First-principles data

Formula & Space group & System & Method & Remark & Result \\
\hline
Ba2SrTi3O9 & Pmm2 & neutral O vacancy (site 5 of 6), 30-atom cell & DFT (LDA) & doubtful: the moment doesn't fit the electron count, so bands are partly filled on this k-mesh & net μ_spin per cell 1.177 Bohr magnetons; max. atomic spin moment ms 0.349 Bohr magnetons \\
WMoSe2Te2 & P3m1, #156 & P_Se (next to 3 W), 12.5% P substitution & DFT-HSE06 & doubtful & net μ_spin per cell 0.500 Bohr magnetons; max. atomic spin moment ms 0.092 Bohr magnetons \\
α-quartz GeO2 & P3121 & H substituting for O, 1 in 18 & DFT-PBEsol & - & net μ_spin per cell 1 Bohr magnetons; max. atomic spin moment ms 0.100 Bohr magnetons \\
Zn2STe & R3m, #160 & Ga_Zn (next to 3 S and 1 Te), 7.14% Ga substitution & RPBE & - & net μ_spin per cell 0.926 Bohr magnetons; max. atomic spin moment ms 0.269 Bohr magnetons \\
cubic perovskite BaZrO3 & - & Fe_Zr, 25% Fe substitution & DFT-PBEsol & - & net μ_spin per cell 4 Bohr magnetons; max. atomic spin moment ms 3.476 Bohr magnetons \\
SiGe3O8 & Immm, #71 & B_Ge (site 1 of 2), 16.7% B substitution & mBJ & - & net μ_spin per cell 1 Bohr magnetons; max. atomic spin moment ms 0.444 Bohr magnetons \\
InGaSe2 & P63mc, #186 & Hg_Ga, -1.5% biaxial strain in the (0001) plane, 1/8 doping & PBE+D3(BJ) & doubtful: the moment doesn't fit the electron count, so bands are partly filled on this k-mesh & net μ_spin per cell 0.550 Bohr magnetons; max. atomic spin moment ms 0.021 Bohr magnetons \\
calcite-type NaNO3 & - & Ge_N, 12.5% Ge substitution & DFT (LDA) & - & net μ_spin per cell 0.948 Bohr magnetons; max. atomic spin moment ms 0.164 Bohr magnetons \\
rhombohedral graphite (C) & - & V_C×, (0001)-oriented, in-plane biaxial strain of -0.75%, supercell size 32 atoms & r2SCAN+rVV10 & doubtful: the moment doesn't fit the electron count, so bands are partly filled on this k-mesh & net μ_spin per cell 0.907 Bohr magnetons; max. atomic spin moment ms 0.167 Bohr magnetons \\
RbKPt4Se6 & R3m, #160 & Ir_Pt (6-fold site), on 1 of 8 sublattice sites & DFT-PBEsol & doubtful: the moment doesn't fit the electron count, so bands are partly filled on this k-mesh & net μ_spin per cell 0.800 Bohr magnetons; max. atomic spin moment ms 0.221 Bohr magnetons \\
Hf3ZrO8 & P-4m2, #115 & V_Hf× (site 2 of 2), 48 atoms/cell & DFT-PBEsol & - & net μ_spin per cell 4 Bohr magnetons; max. atomic spin moment ms 0.577 Bohr magnetons \\
Sn4GeSi3 & Pmm2, #25 & As_Si (site 1 of 3), 16.7% As substitution & DFT-PBE & doubtful & net μ_spin per cell 0.154 Bohr magnetons; max. atomic spin moment ms 0.016 Bohr magnetons \\
GaAlO3 & Cm, #8 & N_O (next to 3 Ga), 16.7% N substitution & DFT-PBE & - & net μ_spin per cell 1 Bohr magnetons; max. atomic spin moment ms 0.555 Bohr magnetons \\
SnSi5Ge6 & P3m1 & neutral Ge vacancy (site 5 of 6), 36-atom cell & DFT-PBEsol & doubtful & net μ_spin per cell 0.115 Bohr magnetons; max. atomic spin moment ms 0.011 Bohr magnetons \\
SiP & - & C_P (site 2 of 3) in a sheet, on 1 of 18 sublattice sites & DFT-r2SCAN & doubtful & net μ_spin per cell 1 Bohr magnetons; max. atomic spin moment ms 0.286 Bohr magnetons \\
CaLa2S4 & I-42d & P substituting for S, 1 in 16 & DFT-r2SCAN & - & net μ_spin per cell 1 Bohr magnetons; max. atomic spin moment ms 0.454 Bohr magnetons \\
BaB2S4 & Cc, #9 & B_S× (site 1 of 4), 28 atoms/cell & DFT-PBE & - & net μ_spin per cell 1 Bohr magnetons; max. atomic spin moment ms 0.105 Bohr magnetons \\
Sb3GaSe4Te2 & - & P_Se (site 1 of 4) in a sheet, on 1 of 8 sublattice sites & DFT-PBE & doubtful & net μ_spin per cell 0.328 Bohr magnetons; max. atomic spin moment ms 0.039 Bohr magnetons \\
SnGe3Si2N8 & R3m, #160 & V_Ge×, 28 atoms/cell & DFT-PBEsol & - & net μ_spin per cell 1.92 Bohr magnetons; max. atomic spin moment ms 0.503 Bohr magnetons \\
Sr3Fe2O5Br2 & I4/mmm, #139 & Cd_Fe, on 1 of 4 sublattice sites & PBE+D3(BJ) & not the ground state & net μ_spin per cell 12.89 Bohr magnetons; max. atomic spin moment ms 3.334 Bohr magnetons \\
In2AlGaO6 & R3 & neutral Ga vacancy, 40-atom cell & DFT-PBE & - & net μ_spin per cell 2.999 Bohr magnetons; max. atomic spin moment ms 0.284 Bohr magnetons \\
SiC & Cm, #8 & Ga_Si (site 6 of 6), on 1 of 12 sublattice sites & PBEsol+D3 & doubtful & net μ_spin per cell 0.374 Bohr magnetons; max. atomic spin moment ms 0.058 Bohr magnetons \\
α-KHF2 & I4/mcm, #140 & S_F, on 1 of 16 sublattice sites & DFT-r2SCAN & - & net μ_spin per cell 1 Bohr magnetons \\
β-Si3N4 & P63/m & S substituting for N (site 2 of 2), 1 in 16 & DFT-PBEsol & - & net μ_spin per cell 1 Bohr magnetons; max. atomic spin moment ms 0.094 Bohr magnetons \\
InGa3N4 & Amm2, #38 & V_In×, -0.5% equibiaxial strain in (010) ∥ cubic {110}, supercell size: 32 atoms & HSE06@PBE & - & net μ_spin per cell 3 Bohr magnetons; max. atomic spin moment ms 0.255 Bohr magnetons \\
rock-salt AlN & - & C_N, 12.5% C substitution & DFT-PBEsol & doubtful & net μ_spin per cell 0.160 Bohr magnetons; max. atomic spin moment ms 0.057 Bohr magnetons \\
MgHgS2 & R3m & As substituting for S (next to 1 Hg and 3 Mg), 1 in 14 & DFT (LDA) & doubtful & net μ_spin per cell 0.499 Bohr magnetons; max. atomic spin moment ms 0.233 Bohr magnetons \\
Y2InN3 & Immm, #71 & V_In×, 30 atoms/cell & DFT-PBE & doubtful: the moment doesn't fit the electron count, so bands are partly filled on this k-mesh & net μ_spin per cell 2.825 Bohr magnetons; max. atomic spin moment ms 0.221 Bohr magnetons \\
H4MgZnO4 & C2/m, #12 & Cu_Mg, on 1 of 4 sublattice sites & r2SCAN+D4 & - & net μ_spin per cell 1 Bohr magnetons; max. atomic spin moment ms 0.713 Bohr magnetons \\
HfSSe & P3m1, #156 & V_S× (site 2 of 3), 36 atoms/cell & PBE+D3(BJ) & doubtful: the moment doesn't fit the electron count, so bands are partly filled on this k-mesh & net μ_spin per cell 1.746 Bohr magnetons; max. atomic spin moment ms 0.196 Bohr magnetons \\
Sn3GeO8 & Immm, #71 & V_Sn× (site 2 of 2), 24 atoms/cell & DFT (LDA) & - & net μ_spin per cell 3.926 Bohr magnetons; max. atomic spin moment ms 0.534 Bohr magnetons \\
InGaS3 & R32 & As substituting for S (site 1 of 2), 1 in 18 & DFT-PBEsol & doubtful: the moment doesn't fit the electron count, so bands are partly filled on this k-mesh & net μ_spin per cell 1.125 Bohr magnetons; max. atomic spin moment ms 0.233 Bohr magnetons \\